{"compound": "LaNi2Al2", "space_group": "Fddd", "method": "r2SCAN", "unscreened Drude plasma energy [eV]": 3.23, "smallest principal Drude plasma energy ħω_p [eV]": 2.90, "lowest plasmon energy ħω_pl [eV]": 13.88, "−ε′/ε″ (633 nm)": 0.25, "opaque-surface solar absorptance α_sol [%]": 41, "T_lum (film thickness 10 nm) [%]": 33}
{"compound": "NiZrGe2", "space_group": "P4/nmm", "method": "r2SCAN", "unscreened Drude plasma energy [eV]": 4.01, "smallest principal Drude plasma energy ħω_p [eV]": 3.51, "lowest plasmon energy ħω_pl [eV]": 18.47, "opaque-surface solar absorptance α_sol [%]": 41, "T_lum (film thickness 10 nm) [%]": 23, "width of the energy range where the principal components of Re ε differ in sign [eV]": 0.00}
{"compound": "Ir4La2Sb3As", "space_group": "P-4m2", "method": "r2SCAN", "unscreened Drude plasma energy [eV]": 3.06, "smallest principal Drude plasma energy ħω_p [eV]": 2.10, "lowest plasmon energy ħω_pl [eV]": 16.57, "opaque-surface solar absorptance α_sol [%]": 51, "T_lum (film thickness 10 nm) [%]": 30, "width of the energy range where the principal components of Re ε differ in sign [eV]": 0.00}
{"compound": "Ba2Ir2InSn3", "space_group": "Cm", "method": "r2SCAN", "unscreened Drude plasma energy [eV]": 3.57, "smallest principal Drude plasma energy ħω_p [eV]": 2.78, "lowest plasmon energy ħω_pl [eV]": 11.84, "−ε′/ε″ (633 nm)": 0.09, "opaque-surface solar absorptance α_sol [%]": 49, "T_lum (film thickness 10 nm) [%]": 38}
{"compound": "RuMnCr2", "space_group": "Pmmm", "method": "r2SCAN", "unscreened Drude plasma energy [eV]": 3.78, "smallest principal Drude plasma energy ħω_p [eV]": 3.59, "lowest plasmon energy ħω_pl [eV]": 9.78, "opaque-surface solar absorptance α_sol [%]": 44, "T_lum (film thickness 10 nm) [%]": 19, "width of the energy range where the principal components of Re ε differ in sign [eV]": 0.00}
{"compound": "GaCuFeTi", "space_group": "F-43m", "method": "r2SCAN", "unscreened Drude plasma energy [eV]": 3.73, "lowest plasmon energy ħω_pl [eV]": 15.47, "opaque-surface solar absorptance α_sol [%]": 47, "T_lum (film thickness 10 nm) [%]": 27, "average interband ε₂ between 800 and 2500 nm": 30}
{"compound": "CmIn", "space_group": "P4/mmm", "method": "r2SCAN", "unscreened Drude plasma energy [eV]": 4.07, "smallest principal Drude plasma energy ħω_p [eV]": 1.98, "lowest plasmon energy ħω_pl [eV]": 12.57, "−ε′/ε″ (633 nm)": 0.04, "opaque-surface solar absorptance α_sol [%]": 43, "T_lum (film thickness 10 nm) [%]": 23}
{"compound": "WRhIr4", "space_group": "Cmmm", "method": "r2SCAN", "unscreened Drude plasma energy [eV]": 5.94, "smallest principal Drude plasma energy ħω_p [eV]": 4.73, "lowest plasmon energy ħω_pl [eV]": 13.89, "−ε′/ε″ (633 nm)": 0.18, "opaque-surface solar absorptance α_sol [%]": 29, "T_lum (film thickness 10 nm) [%]": 8}
{"compound": "ordered RhIn0.75Al0.25", "space_group": "P4/mmm", "method": "r2SCAN", "unscreened Drude plasma energy [eV]": 4.95, "smallest principal Drude plasma energy ħω_p [eV]": 4.66, "lowest plasmon energy ħω_pl [eV]": 15.16, "−ε′/ε″ (633 nm)": 0.03, "opaque-surface solar absorptance α_sol [%]": 44, "T_lum (film thickness 10 nm) [%]": 31}
{"compound": "Ag5NiMg6", "space_group": "Immm", "method": "r2SCAN", "unscreened Drude plasma energy [eV]": 7.13, "smallest principal Drude plasma energy ħω_p [eV]": 6.91, "lowest plasmon energy ħω_pl [eV]": 8.82, "−ε′/ε″ (633 nm)": 0.68, "opaque-surface solar absorptance α_sol [%]": 20, "T_lum (film thickness 10 nm) [%]": 21}
{"compound": "GaPtHf", "space_group": "P-62c", "method": "r2SCAN", "unscreened Drude plasma energy [eV]": 1.83, "smallest principal Drude plasma energy ħω_p [eV]": 1.05, "lowest plasmon energy ħω_pl [eV]": 17.39, "opaque-surface solar absorptance α_sol [%]": 47, "T_lum (film thickness 10 nm) [%]": 17, "width of the energy range where the principal components of Re ε differ in sign [eV]": 0.00}
{"compound": "Zn2PdMg5", "space_group": "I4/mcm", "method": "r2SCAN", "unscreened Drude plasma energy [eV]": 5.55, "lowest plasmon energy ħω_pl [eV]": 11.33, "−ε′/ε″ (633 nm)": 2.1, "opaque-surface solar absorptance α_sol [%]": 17, "T_lum (film thickness 10 nm) [%]": 24, "width of the energy range where the principal components of Re ε differ in sign [eV]": 0.00}
{"compound": "Ga6ZnAg8", "space_group": "R-3", "method": "r2SCAN", "unscreened Drude plasma energy [eV]": 4.45, "smallest principal Drude plasma energy ħω_p [eV]": 4.19, "lowest plasmon energy ħω_pl [eV]": 10.77, "−ε′/ε″ (633 nm)": 0.80, "opaque-surface solar absorptance α_sol [%]": 26, "T_lum (film thickness 10 nm) [%]": 20}
{"compound": "Pr2Co6Al19", "space_group": "C2/m", "method": "r2SCAN", "unscreened Drude plasma energy [eV]": 2.21, "smallest principal Drude plasma energy ħω_p [eV]": 1.23, "lowest plasmon energy ħω_pl [eV]": 16.30, "opaque-surface solar absorptance α_sol [%]": 46, "T_lum (film thickness 10 nm) [%]": 21, "width of the energy range where the principal components of Re ε differ in sign [eV]": 0.00}
{"compound": "InAu4Cu8", "space_group": "Pmm2", "method": "r2SCAN", "unscreened Drude plasma energy [eV]": 6.53, "smallest principal Drude plasma energy ħω_p [eV]": 5.59, "−ε′/ε″ (633 nm)": 0.86, "opaque-surface solar absorptance α_sol [%]": 25, "T_lum (film thickness 10 nm) [%]": 31, "width of the energy range where the principal components of Re ε differ in sign [eV]": 0.00}
{"compound": "Al3ZnSc2", "space_group": "Fmmm", "method": "r2SCAN", "unscreened Drude plasma energy [eV]": 4.26, "smallest principal Drude plasma energy ħω_p [eV]": 4.00, "lowest plasmon energy ħω_pl [eV]": 14.73, "opaque-surface solar absorptance α_sol [%]": 45, "T_lum (film thickness 10 nm) [%]": 28, "width of the energy range where the principal components of Re ε differ in sign [eV]": 0.00}